According to r2SCAN+D3(BJ), Al4InAsSb2P2 [Imm2] (remark: doubtful: it includes the strain energy of another functional's geometry) has an energy of mixing from InAl4AsSb4 and InAl4AsP4 in the Imm2 structure of 42.65 meV/atom.